Calculated properties

Q: What does PBEsol give for the (010) surface of yttrium scandium indium nitride YSc₂In₂N₅ [Immm] (7.0 Å slab)?
A: The ionization potential (IP) is 3.91 eV.

Task: estimate the PBEsol result for a film, in (110) orientation, of elemental tin (ca. 12 Å thick).
Answer: cell parameter a 3.160 angstrom, length of lattice vector b 4.403 angstrom, mean NN distance 2.999 angstrom and separation of the outermost nuclei along the surface normal 10.37 angstrom

Task: estimate the PBE result for the Zr_{Hf} defect in calcium hafnium arsenide CaHfAs₂ [R3̄m] (-0.5% (0001) biaxial strain ({111} of the parent cubic lattice), 1 out of 7 replaced) (remark: doubtful: it includes the strain energy of another functional's geometry).
Answer: substitution energy E_sub -0.11 eV

Task: estimate the PBEsol result for the lithium bismuth niobium oxide Li₂BiNbO₆ [R3].
Answer: volume per atom 11.0 Å³ per atom

Q: What does PBEsol give for the (101) surface of Cu2TlSe2 [I4/mmm] (11.0 Å film)?
A: The density of states N(E) averaged over approximately EF ± 0.2 eV is 0.436 states/eV per atom.

Q: What does r2SCAN+D4 give for a two-dimensional (2D) nanosheet of Bi₄SeS₅ [Pm] (3-layer-thick film)?
A: The cleaving energy is 0.24 J/m2.

Task: estimate the PBEsol result for the (110) intermetallic CuSn₄ surface [Ccce] (8.3 Å slab).
Answer: surface formation energy 0.53 J/m2

Q: What does PBE give for the (112̄0) CuPt-ordered GaAlAs₂ surface (6.1 Å slab)?
A: The ionization potential (IP) is 5.20 eV.

Q: What does PBEsol give for the (001) intermetallic Hf₂Au surface [I4/mmm] (11.5 Å slab)?
A: The surface formation energy is 2.92 J/m2.

Task: estimate the r2SCAN+rVV10 result for a two-dimensional (2D) nanosheet of MoSeTe [P6₃mc] (2-layer-thick film) (remark: doubtful).
Answer: ionization potential (IP) 5.74 eV

Q: What does PBEsol give for TaWCN [Pmm2] (with -2% equibiaxial strain parallel to (001) in the ordered crystal's frame)?
A: The density of states N(E) averaged over approximately EF ± 0.4 eV is 0.108 states/eV per atom.

Q: What does r2SCAN give for the Br_{O} defect (site 1 of 3) in magnesium zinc oxide Mg₃Zn₂O₅ [R3̄m] (1 in every 20 substituted)?
A: The theoretical largest gap near EF is 2.694 eV and the theoretical HOMO-LUMO gap is 0.000 eV.